crystal & space group & functional & result \\
\hline
SnHgAs$_2$ & I$\bar{4}$2d, No. 122 & PBEsol & G$_{VRH}$ 24.01 GPa; Hill-averaged Young's modulus 62.93 GPa; elastic modulus C$_{11}$ 75.64 GPa; elastic modulus C$_{12}$ 45.38 GPa; elastic modulus C$_{13}$ 45.21 GPa; elastic modulus C$_{33}$ 74.63 GPa \\
Hg$_3$BeS$_2$Te$_2$ & R3m, No. 160 & PBEsol & G$_{VRH}$ 16.18 GPa; Hill-averaged Young's modulus 44.04 GPa; elastic modulus C$_{11}$ 74.96 GPa; elastic modulus C$_{12}$ 37.06 GPa; elastic modulus C$_{13}$ 38.03 GPa; elastic modulus C$_{33}$ 101.9 GPa \\
SrAg2Se2 & P-3m1 & PET-OMat-S (machine-learned potential) & G$_{VRH}$ 14.20 GPa; Hill-averaged Young's modulus 38.86 GPa; elastic modulus C$_{11}$ 78.73 GPa; elastic modulus C$_{12}$ 37.53 GPa; elastic modulus C$_{13}$ 33.16 GPa; elastic modulus C$_{33}$ 76.49 GPa \\
NbLi$_3$Se$_2$Te$_2$ & Cmm2, No. 35 & SevenNet-0 (machine-learned potential) & G$_{VRH}$ 5.60 GPa; Hill-averaged Young's modulus 14.11 GPa; VRH Poisson's ratio 0.259; polycrystalline longitudinal sound velocity 2.302 km s⁻¹; polycrystalline transverse sound velocity 1.312 km s⁻¹; Θ$_D$ (elastic) 134.6 K \\
Al$_2$B$_3$N$_5$ & Imm2, No. 44 & PET-OMAD-S (machine-learned potential) & G$_{VRH}$ 190.4 GPa; Hill-averaged Young's modulus 465.4 GPa; VRH Poisson's ratio 0.222; Vickers hardness (empirical model) 28.75 GPa; polycrystalline longitudinal sound velocity 12.45 km s⁻¹; polycrystalline transverse sound velocity 7.445 km s⁻¹ \\
TlRb$_2$KCl$_6$ & R$\bar{3}$, No. 148 & PET-OMat-S (machine-learned potential) & G$_{VRH}$ 2.67 GPa; Hill-averaged Young's modulus 7.53 GPa; VRH Poisson's ratio 0.407; polycrystalline longitudinal sound velocity 2.379 km s⁻¹; polycrystalline transverse sound velocity 0.942 km s⁻¹; Θ$_D$ (elastic) 97.58 K \\
half-Heusler BiPtSc & - & r²SCAN & G$_{VRH}$ 47.51 GPa; Hill-averaged Young's modulus 124.5 GPa; elastic modulus C$_{11}$ 165.2 GPa; elastic modulus C$_{12}$ 81.41 GPa; elastic modulus C$_{44}$ 51.67 GPa; highest Γ-point phonon frequency of the simulation cell 227.8 cm-1 \\
In$_3$BAs$_3$Sb & Pm, No. 6 & PBEsol & G$_{VRH}$ 19.89 GPa; Hill-averaged Young's modulus 53.47 GPa; VRH Poisson's ratio 0.344; Vickers hardness (empirical model) 3.003 GPa; polycrystalline longitudinal sound velocity 3.833 km s⁻¹; polycrystalline transverse sound velocity 1.867 km s⁻¹ \\